First-principles data

Task: estimate the GGA-PBEsol result for a V$_\text{Zr}$-O$_\text{i}$ pair in Si1 Zr1 (Cmcm) (remark: not checked against measurements).
Answer: formation energy above that of the most favorable O site, at the Zr-rich extreme where the formation energy of a native defect falls to zero 6.68 eV, formation energy above that of the most favorable O site, at the Si-rich extreme where the formation energy of a native defect falls to zero 0.65 eV and ΔE$_{f}$ relative to the most stable O site (midpoint chemical potentials) 2.79 eV

Q: What does r²SCAN give for O$_\text{i}$ in Pt1 Si1 (Pnma) (remark: not checked against measurements; a lower pair with a displaced host atom isn't counted; the crystal distorts easily, so it may depend on the cell; may depend on the cell's size)?
A: The formation energy above that of the most favorable O site, at the Pt-rich extreme where the formation energy of a native defect falls to zero is 1.62 eV, the formation energy above that of the most favorable O site, at the Si-rich extreme where the formation energy of a native defect falls to zero is 2.18 eV and the ΔE$_{f}$ relative to the most stable O site (midpoint chemical potentials) is 1.90 eV.

Q: What does r²SCAN give for a V$_\text{Al}$-O$_\text{i}$ pair in Al1 Au1 (P2$_{1}$/m) (aluminum vacancy on the 2e site, nearest neighbour Au at 2.59 Å, β = 92°) (remark: not checked against measurements; a lower pair with a displaced host atom isn't counted; only metastable, as the same atoms are lower as a pair)?
A: The formation energy above that of the most favorable O site, at the Au-rich extreme where the formation energy of a native defect falls to zero is 1.25 eV, the formation energy above that of the most favorable O site, at the Al-rich extreme where the formation energy of a native defect falls to zero is 3.18 eV and the ΔE$_{f}$ relative to the most stable O site (midpoint chemical potentials) is 2.22 eV.

Task: estimate the RPBE result for a V$_\text{Re}$-O$_\text{i}$ pair in Al6 Re1 (Cmcm) (remark: not checked against measurements; probably only metastable against splitting into two defects).
Answer: formation energy above that of the most favorable O site, at the Al-rich extreme where the formation energy of a native defect falls to zero 0.28 eV, formation energy above that of the most favorable O site, at the Re-rich extreme where the formation energy of a native defect falls to zero 2.81 eV and ΔE$_{f}$ relative to the most stable O site (midpoint chemical potentials) 1.55 eV